{"formula": "the gas-phase dissociative ionization e⁻ + HfH2Cl2 → HfH2Cl⁺ + Cl + 2 e⁻", "xc": "B2GP-PLYP-D3(BJ)//ωB97X-D3(BJ)", "remark": "not checked against measurements", "thermochemical threshold E_th(0 K) [eV]": 12.95}
{"formula": "the gas-phase dissociative electron attachment e⁻ + CH2FCH=CH2 → allyl + F⁻", "case": "parent molecule: 3-fluoropropene, allyl: allyl radical", "xc": "PBE0-D3(BJ)//ωB97X-D3(BJ)", "remark": "not checked against measurements", "thermochemical threshold E_th(0 K) [eV]": 0.78}
{"formula": "gas-phase dissociative ionization e⁻ + Rh(C5Me5)(CO) → Rh(CO)⁺ + C5Me5 + 2 e⁻", "xc": "PBE0-D3(BJ)//ωB97X-D3(BJ)", "remark": "not checked against measurements; a ground state's spin is unsure", "thermochemical threshold E_th(0 K) [eV]": 10.63}
{"formula": "gas-phase electron-impact dissociative ionization AsClBr + e⁻ → Br⁺ + AsCl + 2e⁻", "xc": "PBE0-D3(BJ)//ωB97X-D3(BJ)", "remark": "not checked against measurements", "thermochemical threshold E_th(0 K) [eV]": 14.44}
{"formula": "gas-phase dissociative electron attachment e⁻ + Ni(CO)3(py) → Ni(CO)2(py)⁻ + CO", "case": "py: pyridine", "xc": "r2SCAN-D4//ωB97X-D3(BJ)", "remark": "not checked against measurements", "thermochemical threshold E_th(0 K) [eV]": 0.36}
{"formula": "the gas-phase dissociative electron attachment e⁻ + 2-C4F6 → CF3CCCF2 + F⁻", "case": "parent molecule: hexafluoro-2-butyne", "xc": "r2SCAN-D4//ωB97X-D3(BJ)", "remark": "not checked against measurements", "thermochemical threshold E_th(0 K) [eV]": 1.34}
{"formula": "the gas-phase ion-pair formation e⁻ + Ru(allyl)Cl(CO) → RuCl(CO)⁻ + allyl⁺ + e⁻", "xc": "r2SCAN-D4//ωB97X-D3(BJ)", "remark": "not checked against measurements", "thermochemical threshold E_th(0 K) [eV]": 9.06}
{"formula": "ion-pair dissociation of gaseous OsH into Os⁺ and H⁻ by electron impact", "xc": "r2SCAN-D4//ωB97X-D3(BJ)", "remark": "not checked against measurements", "thermochemical threshold E_th(0 K) [eV]": 10.32}
{"formula": "the gas-phase dissociative ionization e⁻ + ZrCpCl → ZrCl⁺ + Cp + 2 e⁻", "xc": "B2GP-PLYP-D3(BJ)//ωB97X-D3(BJ)", "remark": "not checked against measurements", "thermochemical threshold E_th(0 K) [eV]": 11.67}
{"formula": "electron-impact fragmentation of SnF2Br2 gas into the cation SnFBr2⁺ and the atomic anion F⁻", "xc": "r2SCAN-D4//ωB97X-D3(BJ)", "remark": "not checked against measurements", "thermochemical threshold E_th(0 K) [eV]": 9.97}
{"formula": "the gas-phase ion-pair formation e⁻ + H2O2 → OH⁺ + OH⁻ + e⁻", "case": "parent molecule: hydrogen peroxide", "xc": "B2GP-PLYP-D3(BJ)//ωB97X-D3(BJ)", "remark": "not checked against measurements", "thermochemical threshold E_th(0 K) [eV]": 13.10}
{"formula": "gas-phase dipolar dissociation e⁻ + YCl3(NH3) → YCl3⁻ + NH3⁺ + e⁻", "xc": "r2SCAN-D4//ωB97X-D3(BJ)", "remark": "not checked against measurements", "thermochemical threshold E_th(0 K) [eV]": 9.80}
{"formula": "neutral loss of OH on electron ionization of gaseous WF4(OH) (products: WF4⁺ + OH + 2 e⁻)", "xc": "PBE0-D3(BJ)//ωB97X-D3(BJ)", "remark": "not checked against measurements", "thermochemical threshold E_th(0 K) [eV]": 12.84}
{"formula": "the gas-phase ion-pair formation e⁻ + Hf(NMe2)(OH)2 → Hf(OH)2⁺ + NMe2⁻ + e⁻", "xc": "PBE0-D3(BJ)//ωB97X-D3(BJ)", "remark": "not checked against measurements", "thermochemical threshold E_th(0 K) [eV]": 9.82}
{"formula": "the gas-phase dissociative electron attachment e⁻ + tBuCHO → tBu⁻ + HCO", "case": "parent molecule: 2,2-dimethylpropanal", "xc": "PBE0-D3(BJ)//ωB97X-D3(BJ)", "remark": "not checked against measurements", "thermochemical threshold E_th(0 K) [eV]": 3.50}
{"formula": "the gas-phase ion-pair formation e⁻ + Fe(CO)3(CNMe) → Fe(CO)2(CNMe)⁻ + CO⁺ + e⁻", "case": "CNMe: methyl isocyanide", "xc": "B2GP-PLYP-D3(BJ)//ωB97X-D3(BJ)", "remark": "not checked against measurements; the double hybrid and the other functionals disagree; a ground state's spin is unsure; spin-contaminated; an electronic state is unsure", "thermochemical threshold E_th(0 K) [eV]": 15.18}
{"formula": "dissociative electron capture by gaseous AlH2(AsH3) to form the AlH2⁻ anion and neutral AsH3", "xc": "PBE0-D3(BJ)//ωB97X-D3(BJ)", "remark": "not checked against measurements", "thermochemical threshold E_th(0 K) [eV]": -0.47}
{"formula": "gas-phase dissociative electron attachment e⁻ + C6H5F → C6H4F (SMILES Fc1[c]cccc1) + H⁻", "case": "parent molecule: fluorobenzene", "xc": "ωB97M-V//ωB97X-D3(BJ)", "remark": "not checked against measurements", "thermochemical threshold E_th(0 K) [eV]": 4.18}
{"formula": "the gas-phase dissociative electron attachment e⁻ + IrCl2(OH) → IrCl2 + OH⁻", "xc": "ωB97M-V//ωB97X-D3(BJ)", "remark": "not checked against measurements; a ground state's spin is unsure", "thermochemical threshold E_th(0 K) [eV]": 0.77}
{"formula": "dissociative electron attachment to gas-phase HfF(NH3) yielding F⁻ and Hf(NH3)", "xc": "CCSD(T)//ωB97X-D3(BJ)", "remark": "not checked against measurements", "thermochemical threshold E_th(0 K) [eV]": 3.88}
{"formula": "the gas-phase dissociative ionization e⁻ + Mo(cod)(CO) → Mo(cod)⁺ + CO + 2 e⁻", "case": "cod: 1,5-cyclooctadiene", "xc": "PBE0-D3(BJ)//ωB97X-D3(BJ)", "remark": "not checked against measurements; a ground state's spin is unsure", "thermochemical threshold E_th(0 K) [eV]": 7.76}
{"formula": "InCl(NH3)⁺ + Cl + 2e⁻ channel in electron ionization of gaseous InCl2(NH3)", "xc": "PBE0-D3(BJ)//ωB97X-D3(BJ)", "remark": "not checked against measurements", "thermochemical threshold E_th(0 K) [eV]": 10.40}
{"formula": "the gas-phase dissociative ionization e⁻ + CuCp(NH3) → CuCp⁺ + NH3 + 2 e⁻", "xc": "ωB97M-V//ωB97X-D3(BJ)", "remark": "not checked against measurements", "thermochemical threshold E_th(0 K) [eV]": 8.92}
{"formula": "gas-phase dissociative electron attachment e⁻ + BMe(NMe2) → BMe + NMe2⁻", "xc": "B2GP-PLYP-D3(BJ)//ωB97X-D3(BJ)", "remark": "not checked against measurements", "thermochemical threshold E_th(0 K) [eV]": 3.75}